Computed values

According to transition-state theory on rev-vdW-DF2//r²SCAN+rVV10, the reaction O-H* + NiCp2 → O-Ni(C5H5)* + CpH (NiCp2 = bis(cyclopentadienyl)nickel) on amorphous SiO2 surface bearing 4.1 OH groups per nm² (1.45 nm² cell, gas at 10 Pa) (remark: this method missed its lab check on sticking probabilities; one patch of a glass that a learned potential made; the adsorbed and transition states count from slightly different forms of the surface; the reference surface relaxed to a lower form; the slab has a lower form) has a Arrhenius activation energy of the reaction from the adsorbed state (250 °C) of 0.91 eV and a log10 of the rate constant of the reaction from the adsorbed state in s⁻¹ (250 °C) of 3.6. According to r²SCAN+rVV10, the reaction C4H9S* + H2 → BuSH + H* at a full inhibitor layer of butanethiol (bound by BuSH → C4H9S* + H*; 5.1 per nm²) on bare C54-TiSi2(001) (1.57 nm² cell) (remark: the slab has a lower form) has a H-S distance at the transition state (a bond that the reaction forms) of 1.70 Å, a H-H distance at the transition state (a bond that the reaction breaks) of 0.92 Å, a S-Si distance at the transition state (a bond that the reaction breaks) of 3.23 Å, a S-Ti distance at the transition state (a bond that the reaction breaks) of 2.47 Å, a lower bound on the transition state's imaginary frequency of 266 cm-1 and a zero-point correction to the transition-state energy (relative to the separated reactants) of 0.05 eV. At the transition-state theory on rev-vdW-DF2//r²SCAN+rVV10 level, the reaction RuCpEt(CO)2 → Ru(C5H5)Et(CO)* + CO* (RuCpEt(CO)2 = dicarbonyl(cyclopentadienyl)(ethyl)ruthenium) at a full inhibitor layer of aniline (bound by aniline → C6H6N* + ½ H2; 4.5 per nm²) on pristine (100) surface of TiN (1.78 nm² cell, gas at 10 Pa) (remark: not checked against measurements; from a constrained structure, not a true saddle; with estimated vibrations) shows a Arrhenius activation energy of the reaction from the adsorbed state (250 °C) of 3.90 eV, a log10 of the rate constant of the reaction from the adsorbed state in s⁻¹ (250 °C) of -25.6 and a log10 of the reaction probability per collision (250 °C) of -40.7. At the transition-state theory on r²SCAN+rVV10 level, the reaction [C8H18O3P]* + HfCl4 → Cl* + [C8H18O3P]HfCl3* at a full inhibitor layer of octylphosphonic acid (bound by OctPO3H2 → PC8H18O3* + ½ H2; 5.4 per nm²) on bare Cu(111) (1.48 nm² cell, gas at 10 Pa) (remark: not checked against measurements; a higher saddle may lie on the way; from a constrained structure, not a true saddle; the top is only an upper limit; the top may be a constrained point on the way into the layer; with estimated vibrations) shows a log10 of the prefactor of the reaction from the adsorbed state in s⁻¹ (250 °C) of 12.7. At the r²SCAN+rVV10 level, (cyclopentadienyl)trimethoxohafnium adsorbed on a full inhibitor layer of aniline (bound by aniline → C6H6N* + ½ H2; 2.7 per nm²), less one molecule per cell, on bare W(110) slab (1.48 nm² cell) (remark: not checked against measurements) shows a molecular adsorption energy (negative if bound) of -1.13 eV. According to rev-vdW-DF2//r²SCAN+rVV10, the reaction O-H* + Ru(EtCp)(dmpd) → O-Ru(dmpd)* + EtCpH (Ru(EtCp)(dmpd) = (2,4-dimethylpentadienyl)(ethylcyclopentadienyl)ruthenium) on amorphous MoO3 with 4.1 OH per nm² (a model of molybdenum's native oxide) (1.46 nm² cell) (remark: not checked against measurements; one patch of a glass that a learned potential made) has a reaction energy (from the separated reactants to the adsorbed products) of -0.68 eV, a reaction energy (from the separated reactants to the separated products) of 0.24 eV and a desorption energy of the gaseous product of 0.92 eV. According to rev-vdW-DF2//r²SCAN+rVV10, the reaction Ru(tmm)(CO)3 → Ru(tmm)(CO)2* + CO (Ru(tmm)(CO)3 = tricarbonyl(trimethylenemethane)ruthenium) at a full inhibitor layer of butanethiol (bound by BuSH + OH* → C4H9S* + H2O; 5.7 per nm²) on wurtzite CoO(0001) with 5.7 bridging OH per nm² (a model of native cobalt oxide) (1.40 nm² cell) (remark: not checked against measurements; a structure isn't fully relaxed; from a constrained structure, not a true saddle; this method nearly closes the oxide's gap) has a transition-state energy (relative to the separated reactants) of 7.20 eV, an activation barrier (from the adsorbed state) of 7.52 eV and a shift of the transition-state energy by the inhibitor (inhibited less uninhibited surface, each at its best site) of 6.29 eV. According to transition-state theory on HSE06-D3(BJ)//r²SCAN+rVV10, the reaction Si-H* + HfCl4 → Si-Cl* + HfHCl3 on Si(110) surface with each topmost Si atom capped by one hydrogen atom (1.25 nm² cell, gas at 10 Pa) (remark: r2SCAN+rVV10 missed its lab check on sticking probabilities) has a log10 of the net rate per site in s⁻¹, ignoring competing reactions (150 °C) of -10.5, a log10 of the net rate per site in s⁻¹, ignoring competing reactions (250 °C) of -8.5, a log10 of the net rate per site in s⁻¹, ignoring competing reactions (350 °C) of -7.2 and a log10 of the net rate per site in s⁻¹, ignoring competing reactions (450 °C) of -6.2. At the transition-state theory on optB88-vdW//r²SCAN+rVV10 level, the reaction GaCl3 → GaCl2* + Cl* at a full inhibitor layer of (dimethylamino)trimethylsilane (bound by SiMe3(NMe2) + H* → SiC3H9* + C2H7N; 2.5 per nm²) on amorphous HfO2 with 6.7 OH per nm² (1.19 nm² cell, gas at 10 Pa) (remark: not checked against measurements; one patch of a glass that a learned potential made; with estimated vibrations) shows a log10 of the rate constant of the reaction from the adsorbed state in s⁻¹ (250 °C) of -0.1. According to transition-state theory on ωB97M-V//r²SCAN+rVV10, the reaction Ru(PhEt)(Et-chd) → Ru(PhEt)* + Et-chd (Ru(PhEt)(Et-chd) = (1-ethyl-1,4-cyclohexadiene)(ethylbenzene)ruthenium) on non-crystalline Al2O3 with an areal fluorine density of 7.2 atoms nm⁻² (1.11 nm² cell, gas at 10 Pa) (remark: r2SCAN+rVV10 missed its lab check on sticking probabilities; a higher saddle may lie on the way; a lower path may exist; crowded by its periodic images; one patch of a glass that a learned potential made; the saddle may be that of another motion; the slab has a lower form) has a Arrhenius activation energy of the reaction from the adsorbed state (250 °C) of 2.18 eV, a log10 of the rate constant of the reaction from the adsorbed state in s⁻¹ (250 °C) of -5.4, a log10 of the reverse rate constant in s⁻¹ (250 °C) of 8.5 and a log10 of the reaction probability per collision (250 °C) of -10.7. According to transition-state theory on optB88-vdW//r²SCAN+rVV10, the reaction MoCl5 → MoCl5* (between the inhibitors) at a full inhibitor layer of hexanethiol (bound by HexSH → C6H13S* + ½ H2; 5.9 per nm²), less one molecule per cell, on bare Mo(110) slab (1.54 nm² cell, gas at 10 Pa) (remark: not checked against measurements; from a constrained structure, not a true saddle; the adsorbed precursor is ionized, so this holds only at about one per cell; the inhibitors move aside, over an unknown barrier; the reference layer relaxed to a lower form; the top may be a constrained point on the way into the layer; with estimated vibrations) has a Arrhenius activation energy of the reaction from the adsorbed state (400 °C) of 0.72 eV and a log10 of the rate constant of the reaction from the adsorbed state in s⁻¹ (400 °C) of 6.8. At the transition-state theory on optB88-vdW//r²SCAN+rVV10 level, the reaction Ru(EtCp)2 → C14H17Ru* + H* (by C-H scission; Ru(EtCp)2 = bis(ethylcyclopentadienyl)ruthenium) at a full inhibitor layer of 1-octanethiol (bound by OctSH → C8H17S* + ½ H2; 5.7 per nm²) on bare Ru(0001) slab (1.57 nm² cell, gas at 10 Pa) (remark: not checked against measurements; from a constrained structure, not a true saddle; the final products' energy is unknown; the inhibitors move aside, over an unknown barrier; with estimated vibrations) shows a log10 of the net rate per site in s⁻¹, ignoring competing reactions (150 °C) of -98.3, a log10 of the net rate per site in s⁻¹, ignoring competing reactions (250 °C) of -79.8 and a log10 of the net rate per site in s⁻¹, ignoring competing reactions (350 °C) of -67.2.